DFT results

m-HfO2, rhodium-for-hafnium substitution, charge -2, spin 1/2, about C1 symmetry, nucleus: O with 3 Hf at 2.07 to 2.12 Å, 2.81 Å from the atom with the most spin by r²SCAN on HSE06 geometries (remark: in a test radical the isotropic part was over 25% off the all-electron value) → ¹⁷O isotropic hyperfine coupling constant -4.08 MHz, anisotropic part b of the ¹⁷O hyperfine interaction (A∥ = a_iso + 2b) -1.13 MHz
α-Al2O3 in R-3c, La on Al's site next to Mg on Al's site, charge 0, spin 1/2, about C1 symmetry, nucleus: O with 4 Al at 1.86 to 1.99 Å, 2.74 Å from the atom with the most spin by r²SCAN on HSE06 geometries (remark: in a test radical the isotropic part was over 25% off the all-electron value) → ¹⁷O isotropic hyperfine coupling constant -5.08 MHz, anisotropic part b of the ¹⁷O hyperfine interaction (A∥ = a_iso + 2b) -4.52 MHz
monoclinic O2Zr, strontium-for-zirconium substitution neighboring a chlorine-for-oxygen substitution, charge -2, spin 1/2, on the O site with 3 Zr at a mean 2.09 Å, about C1 symmetry, nucleus: O with 4 Zr at 2.14 to 2.30 Å, 3.75 Å from the atom with the most spin by HSE06 hybrid DFT → ¹⁷O isotropic hyperfine coupling constant -0.78 MHz, anisotropic part b of the ¹⁷O hyperfine interaction (A∥ = a_iso + 2b) -2.21 MHz, oxygen-17 quadrupole coupling constant (QCC) -0.47 MHz, asymmetry parameter of the electric-field-gradient (EFG) tensor 0.55, site spin magnetisation (Voronoi-cell integration) 0.022 electrons, Np↑ − Np↓ in the atom's PAW sphere 0.008 electrons
HfO4Zr in Pc, silicon-for-hafnium substitution neighboring an aluminum-for-zirconium substitution, polar orthorhombic phase, Hf and Zr in alternate (001) planes, charge 0, spin 1/2, about C1 symmetry, nucleus: O with 1 Si at 1.86 Å, 1 Hf at 2.10 Å and 1 Zr at 2.25 Å, 2.23 Å from the atom with the most spin by DD-PBE0 on HSE06 geometries (remark: a lower, rearranged state exists) → ¹⁷O isotropic hyperfine coupling constant -47.0 MHz, anisotropic part b of the ¹⁷O hyperfine interaction (A∥ = a_iso + 2b) -41.2 MHz, oxygen-17 quadrupole coupling constant (QCC) -3.12 MHz, site spin magnetisation (Voronoi-cell integration) 0.245 electrons
α-quartz O2Si in P3221, interstitial sodium atom neighboring a hafnium-for-silicon substitution, charge 0, spin 1/2, about C1 symmetry, nucleus: O with 2 Si at 1.62 to 1.63 Å, 3.39 Å from the atom with the most spin by PBEsol on HSE06 geometries (remark: this charge is never the stable one) → ¹⁷O isotropic hyperfine coupling constant -25.5 MHz, anisotropic part b of the ¹⁷O hyperfine interaction (A∥ = a_iso + 2b) -1.47 MHz, oxygen-17 quadrupole coupling constant (QCC) -5.20 MHz, site spin magnetisation (Voronoi-cell integration) 0.030 electrons